When germanium substituting for tellurium (next to 1 Ti and 2 Zr) in ordered Zr₀.₅Ti₀.₅Te₂ (P2/m) (1 out of 16) is calculated with r2SCAN+D3(BJ), the D(E) averaged from about 0.4 eV below to about 0.4 eV above EF is 0.383 states/eV per atom.
When In₆P₂As₃Sb (P2/m) is calculated with rMS-RPBEl, the D(E) averaged from about 0.4 eV below to about 0.4 eV above EF is 0.440 states/eV per atom.
We ran r2SCAN+SOC on niobium substituting for vanadium in ordered Hf₀.₅Ti₀.₅VGe (I4mm) (1 out of 10) and found that its D(E) averaged from about 0.4 eV below to about 0.4 eV above EF is 0.554 states/eV per atom.
We ran PBEsol on a neutral germanium vacancy in LaZrNi₂Ge₂ (P3̄m1) (24 atoms per supercell) and found that its D(E) averaged from about 0.4 eV below to about 0.4 eV above EF is 0.670 states/eV per atom.
When silver substituting for copper in SrCuIn₃ (I4mm) (1 out of 5) is calculated with vdW-DF-C09, the D(E) averaged from about 0.4 eV below to about 0.4 eV above EF is 0.389 states/eV per atom.
We ran r2SCAN+rVV10 on Fe₃As (Pm3̄n) and found that its D(E) averaged from about 0.4 eV below to about 0.4 eV above EF is 0.545 states/eV per atom, its spin polarisation of the electronic states near the Fermi level is -34.67 % and its largest local spin magnetic moment μ_spin is 2.755 μB.
When FeNbF₆ (Fm3̄m) is calculated with r²SCAN (remark: doubtful: the run may have ended in a false, metastable or unconverged electronic or spin state), the D(E) averaged from about 0.4 eV below to about 0.4 eV above EF is 0.568 states/eV per atom and the spin polarisation of the electronic states near the Fermi level is -100 %.
When a neutral tellurium vacancy (site 3 of 3) in La₂SbTe₃ (P4/nmm) (24 atoms per supercell) is calculated with HSE06 (remark: doubtful), the D(E) averaged from about 0.4 eV below to about 0.4 eV above EF is 0.215 states/eV per atom.
When neutral copper on the platinum site (4-fold site) in Ba₂Pt₃CuGe₄ (P4̄m2) (30 atoms per supercell) is calculated with PBEsol, the D(E) averaged from about 0.4 eV below to about 0.4 eV above EF is 0.505 states/eV per atom.
We ran PBEsol on La₃ScSn₁₂ (P4/mmm) and found that its D(E) averaged from about 0.4 eV below to about 0.4 eV above EF is 0.566 states/eV per atom.
When silver substituting for tin in D019 Ti₃Sn (16.7% Ag-doped) is calculated with r²SCAN (remark: doubtful: the average over energy may be far from the value at the Fermi level itself, and can even change the other way), the D(E) averaged from about 0.4 eV below to about 0.4 eV above EF is 1.076 states/eV per atom.
We ran PBEsol on vanadium substituting for titanium in TiCo (Pm3̄m) (1 out of 16) and found that its D(E) averaged from about 0.4 eV below to about 0.4 eV above EF is 1.126 states/eV per atom, its spin polarisation of the electronic states near the Fermi level is 13.66 %, its net spin magnetization integrated over the cell is 12.95 μB and its largest local spin magnetic moment μ_spin is 1.095 μB.
When Sn₃Ge₂Si (Pmm2) is calculated with PBEsol, the D(E) averaged from about 0.4 eV below to about 0.4 eV above EF is 0.120 states/eV per atom.
We ran HSE06 on ruthenium substituting for zinc in Ti₂ZnN MAX phase (1 out of 8) and found that its D(E) averaged from about 0.4 eV below to about 0.4 eV above EF is 0.408 states/eV per atom.
When hafnium substituting for niobium (4-fold site) in Ba₂Nb₅O₉ (P4/mmm) (10% Hf-doped) is calculated with PBEsol, the D(E) averaged from about 0.4 eV below to about 0.4 eV above EF is 0.250 states/eV per atom.
We ran TASK on Zr₂TiN (Immm) and found that its D(E) averaged from about 0.4 eV below to about 0.4 eV above EF is 0.587 states/eV per atom.
We ran HSE06 on germanium substituting for manganese in AlB2-type manganese diboride (1 out of 8) (remark: not the ground state) and found that its D(E) averaged from about 0.4 eV below to about 0.4 eV above EF is 0.215 states/eV per atom, its spin polarisation of the electronic states near the Fermi level is -5.78 %, its net spin magnetization integrated over the cell is 28.32 μB and its largest local spin magnetic moment μ_spin is 4.105 μB.
We ran PBEsol on tin substituting for magnesium in MgYPd₂ (P4/mmm) (1 out of 8) and found that its D(E) averaged from about 0.4 eV below to about 0.4 eV above EF is 0.434 states/eV per atom.
We ran r2SCAN+SOC on tungsten substituting for molybdenum in cubic double perovskite Ba₂YMoO₆ (1 out of 4) and found that its D(E) averaged from about 0.4 eV below to about 0.4 eV above EF is 0.379 states/eV per atom.
We ran BEEF-vdW on cadmium substituting for magnesium in MgScRh₄ (F4̄3m) (1 out of 4) and found that its D(E) averaged from about 0.4 eV below to about 0.4 eV above EF is 0.952 states/eV per atom.
When phosphorus substituting for arsenic (next to 1 Ga and 3 In) in ordered In₂.₅Ga₀.₅N₂As (P1) (1 out of 4) is calculated with HSE12, the D(E) averaged from about 0.4 eV below to about 0.4 eV above EF is 0.029 states/eV per atom.
We ran r2SCAN+SOC on magnesium substituting for tin in BaNi₂SnSb (P4/nmm) (25% Mg-doped) and found that its D(E) averaged from about 0.4 eV below to about 0.4 eV above EF is 0.743 states/eV per atom.
We ran r²SCAN on lead substituting for aluminum (site 4 of 4) in Ta₂NbAl₉ (I4/mmm) (1 out of 36) and found that its D(E) averaged from about 0.4 eV below to about 0.4 eV above EF is 0.157 states/eV per atom.
When a neutral In-on-Y antisite (8-fold site) in Y3ScIn4 (P4/mmm) (32-atom cell) is calculated with r2SCAN+SOC, the D(E) averaged from about 0.4 eV below to about 0.4 eV above EF is 0.609 states/eV per atom.
When neutral tantalum on the platinum site (site 1 of 2) in TaMoCo₄Pt₂ (Amm2) (32 atoms per supercell) is calculated with r2SCAN+rVV10, the D(E) averaged from about 0.4 eV below to about 0.4 eV above EF is 0.627 states/eV per atom, the spin polarisation of the electronic states near the Fermi level is 3.88 %, the net spin magnetization integrated over the cell is 14.93 μB and the largest local spin magnetic moment μ_spin is 1.262 μB.
We ran r²SCAN on MnRuFeGa (R3m) and found that its D(E) averaged from about 0.4 eV below to about 0.4 eV above EF is 0.784 states/eV per atom and its largest local spin magnetic moment μ_spin is 3.257 μB.
When Sr substituting for In in Pd3In (Pm-3m) (1 in 8) is calculated with PBEsol, the D(E) averaged from about 0.4 eV below to about 0.4 eV above EF is 0.738 states/eV per atom.
We ran r2SCAN+SOC on a neutral palladium vacancy (14-fold site) in Y₂Pd₆B (P4/mmm) (36 atoms per supercell) and found that its D(E) averaged from about 0.4 eV below to about 0.4 eV above EF is 0.273 states/eV per atom.
We ran r²SCAN on LuPtAl (Pnma) and found that its D(E) averaged from about 0.4 eV below to about 0.4 eV above EF is 0.432 states/eV per atom.
When O substituting for C in SrMo2Si2C (P4/mmm) (1 in 4) is calculated with HSE06, the D(E) averaged from about 0.4 eV below to about 0.4 eV above EF is 0.332 states/eV per atom.
When a neutral arsenic vacancy (site 2 of 3) in Sr₂Cu₃NiAs₄ (P4̄m2) (30 atoms per supercell) is calculated with r²SCAN, the D(E) averaged from about 0.4 eV below to about 0.4 eV above EF is 0.471 states/eV per atom.
We ran PBEsol on Ca₃Zn (Cmcm) and found that its D(E) averaged from about 0.4 eV below to about 0.4 eV above EF is 1.090 states/eV per atom.